Calculated properties

[PBEsol on HSE06 bands + SOC] ScKSeTe [R3m]: electron mobility at 300 K (mean over directions) = 26.95 cm²/(V s), electron mobility at 300 K (in the basal plane) = 31.34 cm²/(V s), electron mobility at 300 K (along c) = 18.18 cm²/(V s), hole mobility at 300 K (mean over directions) = 63.06 cm²/(V s), hole mobility at 300 K (in the basal plane) = 88.64 cm²/(V s), hole mobility at 300 K (along c) = 11.91 cm²/(V s)